Relaxed structures from a DFT study of W substituting for Sc at the coincidence interface of Al3Sc(111) with O-terminated α-quartz SiO2(0001)

They can include metastable forms and reference structures, such as a clean host or a free molecule. Learned potentials proposed many of the starting structures, and made any amorphous part.

A slab (Al60O48Sc19Si20W, net moment 1.6 μB), relaxed in r2SCAN with the first 24 atoms held:
148
Lattice="8.6688 5.0049 0 -8.6688 5.0049 0 0 0 38.53" pbc="T T F"
Si -1.861 3.516 15.063
Si -6.321 6.066 15.087
Si 2.376 6.011 15.206
Si -1.43 8.113 15.268
O 2.099 2.583 15.479
O -2.145 4.993 15.578
O 1.904 7.372 15.944
O 7.324 4.431 16.205
O -1.459 2.54 16.318
O -6.461 5.19 16.513
O -0.917 7.055 16.489
O 2.559 5.065 16.567
Al 2.22 3.282 17.142
Al -2.137 5.674 17.226
Al 2.312 8.431 17.369
Sc 6.624 5.895 17.591
Al -0.446 3.307 17.721
Sc 0.767 5.935 17.681
Al -0.732 8.459 17.805
Al 0.95 0.931 17.948
Al -3.807 3.241 17.94
Al 5.022 3.236 17.925
Al 3.835 5.717 17.895
Sc -4.898 5.806 17.953
O -3.621 6.889 6.501
O 5.612 6.519 6.591
O 0.321 4.587 6.685
O 1.13 9.067 6.747
O 3.016 3.184 7.558
O 6.41 5.556 7.61
O 1.833 8.011 7.748
Si -4.37 7.157 7.885
O 1.748 2.62 8.003
Si 0.679 3.915 8.086
Si 5.177 6.472 8.149
Si 0.673 9.008 8.297
O 3.817 5.801 8.624
O -4.996 5.877 8.664
O -0.742 8.43 8.749
O -0.553 3.216 8.88
O -3.353 7.866 8.946
O 1.303 5.027 9.096
O -3.14 2.672 9.156
O -7.525 5.137 9.349
Si 2.666 5.576 9.722
Si -2.023 8.3 9.712
Si -6.058 5.648 9.839
Si -1.787 3.173 9.889
O 2.303 6.986 10.439
O -2.107 4.618 10.54
O 6.355 4.718 10.457
O 2.456 1.956 10.776
O -5.458 4.478 10.799
O 3.225 4.529 10.846
O -1.648 7.218 10.864
O -1.449 2.134 11.1
Si 2.853 8.082 11.474
Si 6.972 5.641 11.628
Si -1.723 5.782 11.574
Si 2.835 3.214 11.694
O 8.357 4.976 12.121
O 4.176 7.496 12.187
O -0.29 5.446 12.252
O 1.543 3.55 12.602
O 1.725 8.306 12.62
O 4.069 2.84 12.691
O -2.839 5.858 12.761
O 5.952 5.703 12.912
Si 0.579 9.246 13.228
Si 0.432 4.459 13.299
Si 4.848 6.761 13.435
Si -3.778 6.826 13.635
O -0.648 3.488 14.001
O -7.425 5.407 14.133
O -0.358 8.246 14.098
O 3.714 5.998 14.337
O -3.177 2.854 14.414
O 1.112 5.399 14.446
O -4.817 5.903 14.5
O -2.871 7.712 14.686
Sc -2.07 4.224 19.998
Al 2.331 6.655 20.021
Sc 0.824 9.114 20.047
Al -0.651 1.693 20.104
Al 0.844 4.217 20.101
Al 6.562 4.192 20.078
Al -0.626 6.667 20.102
Al 2.266 1.636 20.179
Al -4.954 4.171 20.238
Al -3.532 6.698 20.223
Al 5.188 6.651 20.173
Sc 3.681 4.127 20.252
Al -2.069 2.508 22.468
Sc 0.819 2.508 22.483
Al 3.711 2.482 22.537
Al -6.419 4.99 22.501
Al -3.505 4.982 22.507
Al -0.634 5.007 22.461
Al 2.238 5.012 22.497
Al 5.155 5.01 22.529
Al 8.042 5.014 22.471
Sc -2.063 7.524 22.49
Al 0.814 7.502 22.472
Sc 3.697 7.484 22.513
Al 0.809 0.839 24.842
Sc 6.592 5.84 24.85
Sc 0.814 5.851 24.844
Al -3.514 3.339 24.864
Al -0.634 3.345 24.858
Al 2.248 3.341 24.859
Al 5.158 3.332 24.867
Sc -4.963 5.832 24.858
Al -2.068 5.844 24.866
Al 3.701 5.844 24.874
Al -0.622 8.346 24.851
Al 2.26 8.339 24.869
Al -0.658 1.678 27.209
Al 2.239 1.682 27.178
Al -4.964 4.172 27.226
Sc -2.089 4.182 27.235
Al 0.793 4.198 27.226
Sc 3.687 4.172 27.216
Al 6.594 4.169 27.222
Al -3.507 6.675 27.215
Al 5.145 6.67 27.235
Sc 0.815 9.184 27.217
Al -0.622 6.676 27.252
Al 2.247 6.673 27.253
Sc 0.794 2.475 29.54
Al 3.685 2.529 29.49
Al -6.438 4.986 29.532
Al -2.053 2.52 29.595
Al 5.089 4.997 29.617
Al 8.036 5.015 29.573
Sc -2.09 7.532 29.623
Sc 3.741 7.524 29.617
Al -3.452 4.998 29.714
Al -0.586 5.023 29.661
Al 2.183 5.012 29.692
Al 0.823 7.462 29.754
W -5.103 5.968 31.465
Al 2.357 3.238 31.9
Al 3.614 5.707 31.92
Sc 6.58 5.829 31.889
Al -0.457 8.528 31.911
Al 2.37 8.544 31.929
Al 0.942 0.836 32.021
Al 5.028 3.241 32.002
